Computed values

NiAs-type NiTe, -1% equibiaxial strain in (0001)
functional: PBE
computed VBM–CBM gap: 0.00 eV

paraelectric LiNbO₃, -3% equibiaxial strain in (0001)
functional: PBEsol
computed VBM–CBM gap: 2.58 eV
measured: unstrained LiNbO3 (R3c): optical gap 3.9 eV (single crystal)

HfSSe [P3m1]
functional: optB88-vdW
lowest ω_opt(Γ) (< 0 if imaginary): 110.2 1/cm

TiSnS4 [P3m1], at 2 GPa
functional: GW (G0W0@PBE)
computed Eg (direct): 1.479 eV